First-principles data

formula  functional  remark  result
O/Cr/Mo/Cr(110)  the mean of r²SCAN and BEEF-vdW  a layer is far from its own lattice  oxygen adsorption energy (θ = 1/4 ML) -4.71 eV; incremental adsorption energy of O from 1/4 to 1/2 ML coverage -3.84 eV; surface–subsurface layer swap energy with adsorbed O 0.15 eV/atom
chemisorbed O on 1 ML Os/Au(111) strained by -3%  HSE06 (our DFT code)  -  oxygen adsorption energy (θ = 1/4 ML) -3.83 eV; adsorbate-induced work function change at 1/4 ML -0.53 eV
O adlayer on a monolayer Al film on the Os(0001) substrate  the mean of r²SCAN and BEEF-vdW  -  oxygen adsorption energy (θ = 1/4 ML) -4.76 eV; frequency of the oxygen vibration normal to the surface at 1/4 ML coverage 476 cm-1; surface–subsurface layer swap energy with adsorbed O 1.7 eV/atom
chemisorbed O on 1 ML Sc/Zr(0001) strained by -1.6%  the mean of r²SCAN and BEEF-vdW  may be unconverged  adsorbate-induced work function change at 1/4 ML -0.19 eV
P hopping along Si²⁺-O-Si⁴⁺ at a Si(110)/SiO2 interface, model A (across 32: Si-O-Si 157°)  HSE06 (VASP, on relaxed structures, arrangements: 3, test path: True)  -  migration energy barrier 1.20 eV
insertion of SiH(SiH3) into the H3Si–SeH bond  CCSD(T) at the basis limit  -  entrance-channel well depth 80.04 kJ/mol; E(TS) − E(separated reactants) for insertion -49.32 kJ/mol; ΔE of reaction -234.54 kJ/mol
oxygen on Rh_ML/Ir(111) exposed to 100 L O2 at 300 K  BEEF-vdW (VASP)  -  differential adsorption energy of atomic oxygen at the coverage reached -1.34 eV; average oxygen chemisorption energy -1.58 eV
oxygen diffusion step around site 1 (Si–O–Si = 117° and 130°) of amorphous SiO2 network model B at a strain of -2.1%, following NH–Ge–CH2 with NH and CH2 on O sites and Ge substituted for Si(IV)  HSE06 (CP2K, on relaxed structures, auxiliary basis: admm-tz2p)  -  migration energy barrier 2.81 eV
Σ7 (123) CSL boundary in tungsten with solute H in interstitial void 2  r²SCAN (our DFT code, on a learned potential's structure, mesh ang: 45)  -  energy of segregation per defect -1.00 eV; specific grain-boundary energy 1.72 J/m²
B-doped a-Y0.33Si0.67/Si contact (sample 4, dopant on Si site 1 in plane 1, with 4 Si neighbors)  r²SCAN  -  dopant-induced volume change -14.4 Å^3; residual energy after dopant removal 0.00020 eV; unrecovered volume change after removing the dopant (magnitude) 0.14 Å^3
oxygen on a monolayer of Pt on Rh on Pt(111)  the mean of r²SCAN and BEEF-vdW  -  oxygen adsorption energy (θ = 1/4 ML) -0.98 eV; incremental adsorption energy of O from 1/4 to 1/2 ML coverage -0.52 eV; surface–subsurface layer swap energy with adsorbed O -0.31 eV/atom
Ru bicrystal boundary on (20-21)  LDA (CP2K, on a learned potential's structure, mesh ang: 28, transmission mesh ang: 130)  -  RA product 0.481 fΩ m²
Mo Σ3(112) grain boundary with S substituted at the loose site  r²SCAN  -  energy of segregation per defect -1.24 eV; specific grain-boundary energy -0.95 J/m²; excess volume V_ex 0.987 Å; RA product 1.128 fΩ m²
oxygen on the (0001) face of zirconium subjected to +0.7% strain  BEEF-vdW (Quantum ESPRESSO, free layers: 2, k points: 12, layers: 4)  -  E_ads(O) from 1/2 to 1 ML -5.13 eV
oxygen on a monolayer of Re on Rh on Re(0001)  the mean of r²SCAN and BEEF-vdW  -  oxygen adsorption energy (θ = 1/4 ML) -3.60 eV; incremental adsorption energy of O from 1/4 to 1/2 ML coverage -3.36 eV; E_ads(O) from 1/2 to 1 ML -3.07 eV; adsorbate-induced work function change at 1/4 ML -0.11 eV; frequency of the oxygen vibration normal to the surface at 1/4 ML coverage 519 cm-1; surface–subsurface layer swap energy with adsorbed O 0.28 eV/atom
a (10-11) grain boundary in Ru with O in hole 2  r²SCAN (our DFT code, on a learned potential's structure, grain ang: 14, mesh ang: 32)  -  energy of segregation per defect -1.39 eV; specific grain-boundary energy -1.07 J/m²